Formula & System & Theory & Remark & Result \\
\hline
clean Si(001)-2x1 with its in-plane lattice constant changed by +3.0% & reaction Si2H6(g) → Si2H5* + H* (dissociative adsorption) at the two atoms of one dimer (bare Si and bare Si), in-plane supercell area 2.51 nm² & transition-state theory on RPBE//r2SCAN+rVV10 & r2SCAN+rVV10 missed its lab check on barriers & log10 of the rate of crossing the barrier in s⁻¹ (from the gas at 1 Torr, per free site, 400 °C) -0.1; log10 of the rate of crossing the barrier in s⁻¹ (from the gas at 1 Torr, per free site, 600 °C) 0.3; log10 of the rate of crossing the barrier in s⁻¹ (from the gas at 1 Torr, per free site, 800 °C) 0.6; log10 of the rate of crossing the barrier in s⁻¹ (from the gas at 1 Torr, per free site, 1000 °C) 0.8 \\
SiO$_{2}$(101) (α-cristobalite) with a surface hydroxyl density of 4.9 nm⁻² in the form of single silanols & etch step (*NH)(*O)2SiF + CH3F(g) → (*O)2SiF2···*NH(CH3) (CH3F adding across the Si-N back bond; NH in place of one of the site's O neighbours), 1.63 nm² slab cell & transition-state theory on HSE06-D3(BJ)//r2SCAN+rVV10 & r2SCAN+rVV10 missed its lab check on barriers & log10 of the rate of crossing the barrier in s⁻¹ (from the gas at 1 Torr, per free site, 25 °C) -41.3; log10 of the rate of crossing the barrier in s⁻¹ (from the gas at 1 Torr, per free site, 250 °C) -22.9; log10 of the rate of crossing the barrier in s⁻¹ (from the gas at 1 Torr, per free site, 600 °C) -12.9; log10 of the rate constant of crossing the barrier in s⁻¹ (from the adsorbed state, 25 °C) -35.6; log10 of the rate constant of crossing the barrier in s⁻¹ (from the adsorbed state, 250 °C) -15.4; log10 of the rate constant of crossing the barrier in s⁻¹ (from the adsorbed state, 600 °C) -4.6 \\